DFT results

DFT (PBE) gives InSn (P4/mmm, tetragonal) (remark: doubtful: it includes the strain energy of another functional's geometry) a ΔE_mix vs. I4/mmm In and I4/mmm Sn of 4.491 meV/atom.